Compound & Symmetry & System & Theory & Remark & Result \\
\hline
TaVCuPtPd12 & Immm & - & PET-OMAD-S (machine-learned potential) & - & bulk elastic modulus 205 GPa \\
Cu2GeSSe2 & Cmc21 & (100) surface, 11.5 Å film & HSEsol+SOC & - & E_vac − E_CBM 4.1 eV \\
(010) FeCo6Ga3 surface & P21/m, monoclinic & 8.0 Å film & vdW-DF-cx & - & electronic DOS in a window of about ±0.2 eV centered on the Fermi energy 1.041 states/eV per atom; spin polarization near E_F -51.96 %; max. atomic spin moment m_s 2.827 μ_B \\
(11-20) BaLaPd2P2 surface & P-3m1, trigonal & 6.3 Å film & HSE06 & - & electronic DOS in a window of about ±0.2 eV centered on the Fermi energy 0.460 states/eV per atom \\
beta1-Cu3Al & Fm-3m & Cd substituting for Al, 25% Cd & LDA (VWN) & doubtful: the k-mesh, or the interpolation on it, may be too coarse & electronic DOS in a window of about ±0.4 eV centered on the Fermi energy 0.297 states/eV per atom \\
SrPS4 & P-1, triclinic & - & HSE12 & - & average electron effective mass 0.84 m_0 \\
Pt4Cu3AgBi8 & P-3m1 & - & PET-MAD-S 1.6 (machine-learned potential) & - & Debye temperature derived from elastic moduli 172.8 K \\
(100) Ti2WB2 surface & P4/mbm, tetragonal & 6.0 Å film & PBEsol & - & surface energy 3.7 J/m² \\
(010) Ga3NAsSb surface & Imm2, orthorhombic & 7.8 Å film & LDA & doubtful: it includes the strain energy of another functional's geometry & surface energy 0.5 J/m² \\
Sr2Ca2Zn3 & R-3m, rhombohedral & neutral calcium interstitial, 28-atom cell, from the pure elements & PET-OMAD-S (machine-learned potential) & - & formation energy 0.5 eV \\
Ca3PbH2 & Cmcm & (110) surface, 13.9 Å film & HSE06 & - & calculated VBM–CBM gap 0.4 eV \\
Sn3Ge3Si & Cm, monoclinic & - & optB88-vdW & - & E_f 0.1 eV per atom \\
Ta5W4Pd & P4/mmm & (110) surface, 9.1 Å film & r2SCAN & - & work function 4.7 eV \\
Sc2RuZn4 & P4/nmm, tetragonal & - & PBEsol & - & bulk elastic modulus 115 GPa \\
La2Rh4AlGe3 & P-4m2, tetragonal & neutral rhodium vacancy (site 1 of 3), 30-atom cell, from the pure elements & r2SCAN & - & formation energy 1.9 eV \\
(100) HfNb2TiO8 surface & Cmm2, orthorhombic & 10.1 Å film & PBEsol & doubtful: the cell isn't fully relaxed & work function 4.3 eV \\
VIr2Co & P4/mmm & Nb substituting for V, 1 in 8 & HSE06 & - & electronic DOS in a window of about ±0.4 eV centered on the Fermi energy 0.363 states/eV per atom \\
(10-10) NbMoCo4 surface & P-3m1, trigonal & 4.0 Å film & PBEsol & - & ⟨d_NN⟩ 2.341 Å; geometric slab thickness excluding atomic radii 2.739 Å; minimum atomic pair distance r_min 2.279 Å \\
(110) RhAuCuZn surface & F-43m, cubic & 8.5 Å film & PBEsol & - & surface energy 1.6 J/m² \\
Cd2STe & R3m & neutral Cu interstitial, 48-atom cell, from the pure elements & SOGGA & doubtful: it includes the strain energy of another functional's geometry & formation energy 1.3 eV \\
La3Au2As4 & - & film, in (010) orientation,, about 8 Å thick (on the ordered crystal's own axes) & HSE12+SOC & - & calculated VBM–CBM gap 0.0 eV \\
HfZr2TiN4 & C2/m, monoclinic & - & PET-MAD-S 1.6 (machine-learned potential) & - & E_f -1.9 eV per atom \\
V7Pd & I4/mmm & neutral V vacancy (next to 2 Pd and 12 V), 32-atom cell, V-rich & r2SCAN-L & doubtful: it includes the strain energy of another functional's geometry & formation energy 2.7 eV \\
La3Zn2 & I4/mmm & (110) surface, 7.9 Å film & PET-MAD-S 1.6 (machine-learned potential) & - & surface energy 0.8 J/m² \\